Calculations on a trigonal HgS2Sn(11-20) slab (space group P-3m1) (5.4 Å film) with DFT (PBEsol) yield a valence band maximum below the vacuum level of 5.48 eV. Calculations on a monoclinic Ba2SnZn(010) slab (space group P21/m) (14.4 Å film) with HISS yield a valence band maximum below the vacuum level of 2.64 eV. Calculations on a (100)-oriented slab of AlInSrTe4 (about 12 Å thick (on the ordered crystal's own axes), with Se for the outermost Te) with HISS yield a valence band maximum below the vacuum level of 6.18 eV. With DFT (PBEsol), we obtain for a rhombohedral indium(III) sulfide(10-10) slab (space group R-3c) (3.8 Å film) a valence band maximum below the vacuum level of 6.34 eV. With DFT-LDA, we obtain for a monoclinic ordered SrS0.8Se0.2(100) slab (space group C2/m) (12.3 Å film) a valence band maximum below the vacuum level of 3.27 eV. Calculations on the (010) surface of CoPS (space group P21/c) (13.4 Å film) with r2SCAN meta-GGA yield a valence band maximum below the vacuum level of 5.13 eV. With r2SCAN meta-GGA, we obtain for a (10-10)-oriented slab of AgCl6Rb2Rh (about 12 Å thick (on the ordered crystal's own axes), with K for the outermost Rb) a valence band maximum below the vacuum level of 5.30 eV. Calculations on the (101) surface of Rb2TiCl4Br2 (space group I4/mmm) (11.7 Å film) with MGGAC yield a valence band maximum below the vacuum level of 7.09 eV. With HSEsol, we obtain for an orthorhombic HgMgS3Zn(010) slab (space group Imm2) (6.0 Å film) a valence band maximum below the vacuum level of 6.24 eV. With HSE06 hybrid DFT, we obtain for the (101) surface of Ca3Ga2O6 (space group I4/mmm) (3.7 Å film) a valence band maximum below the vacuum level of 6.55 eV. With optB88-vdW, we obtain for the (001) surface of Li2O (space group P42/mnm) (10.7 Å film) a valence band maximum below the vacuum level of 4.76 eV. With WC, we obtain for the (100) surface of ScSeS (space group P21) (14.7 Å film) (remark: doubtful: the cells may differ in a second way, such as a distortion that only some of them made, so their differences needn't come from the stated change) a valence band maximum below the vacuum level of 4.49 eV. With DFT (PBEsol), we obtain for the (11-20) surface of Hg2ZnSTe2 (space group P3m1) (8.7 Å film) a valence band maximum below the vacuum level of 5.26 eV. With r2SCAN meta-GGA, we obtain for a rhombohedral Al2As5BIn2(11-20) slab (space group R3m) (4.0 Å film) a valence band maximum below the vacuum level of 5.44 eV. Calculations on the (11-20) surface of Cd2ZnSe3 (space group P3m1) (4.2 Å film) with r2SCAN meta-GGA yield a valence band maximum below the vacuum level of 6.04 eV. With vdW-DF2, we obtain for an orthorhombic ordered In0.6Al0.4P0.8As0.2(010) slab (space group Imm2) (8.1 Å film) a valence band maximum below the vacuum level of 5.34 eV. With r2SCAN meta-GGA, we obtain for a (11-20) film of Cs2KI3 (about 10 Å thick ({110} on the underlying cubic axes), with Rb for the outermost Cs) a valence band maximum below the vacuum level of 5.54 eV. Calculations on the (100) surface of CsAlCl4 (space group Pnma) (17.5 Å film) with HSE06 hybrid DFT yield a valence band maximum below the vacuum level of 7.98 eV. With DFT (PBEsol), we obtain for a monoclinic MgTe3Zn2(010) slab (space group Cc) (13.2 Å film) a valence band maximum below the vacuum level of 5.33 eV. Calculations on the (11-20) surface of GeSi5C2 (space group P3m1) (6.7 Å film) with r2SCAN meta-GGA yield a valence band maximum below the vacuum level of 4.77 eV. With vdW-DF3-opt1, we obtain for a sheet of MoSeTe (space group P63mc) (1 layer) (remark: doubtful) a valence band maximum below the vacuum level of 5.69 eV. With DFT (PBEsol), we obtain for the (010) surface of K2CdSbH (space group P21/m) (7.2 Å film) a valence band maximum below the vacuum level of 3.45 eV. Calculations on a monoclinic BiGdO4(001) slab (space group P21/c) (11.6 Å film) with HSE06 hybrid DFT yield a valence band maximum below the vacuum level of 6.88 eV. With PBEsol+D3, we obtain for a (100)-oriented slab of AgMgRbTe2 (about 9 Å thick, with S for the outermost Te) a valence band maximum below the vacuum level of 3.96 eV. With rVV10, we obtain for a sheet of CdClI (space group P21/m) (2 layers) a valence band maximum below the vacuum level of 6.46 eV. With r2SCAN meta-GGA, we obtain for a rhombohedral Be2Se5Zn3(11-20) slab (space group R3m) (5.8 Å film) a valence band maximum below the vacuum level of 6.11 eV. With HSE06 hybrid DFT, we obtain for the (010) surface of Ag2SnSe3 (space group Cmc21) (3.7 Å film) a valence band maximum below the vacuum level of 5.77 eV. Calculations on a trigonal CdPbS3Sn(11-20) slab (space group P3m1) (8.1 Å film) with r2SCAN+rVV10 yield a valence band maximum below the vacuum level of 4.82 eV. With r2SCAN+rVV10, we obtain for a trigonal Al2As2InN(11-20) slab (space group P3m1) (9.6 Å film) a valence band maximum below the vacuum level of 5.44 eV. With r2SCAN meta-GGA, we obtain for a monoclinic terbium tantalate(010) slab (space group C2/c) (5.5 Å film) (remark: doubtful: the cell isn't fully relaxed) a valence band maximum below the vacuum level of 5.80 eV. With SCAN+rVV10, we obtain for a monoclinic BaCd2Cs2O4(010) slab (space group C2/m) (5.9 Å film) a valence band maximum below the vacuum level of 3.75 eV. Calculations on a trigonal O8SiSrV2(10-10) slab (space group P-3) (9.2 Å film) with HISS yield a valence band maximum below the vacuum level of 10.09 eV.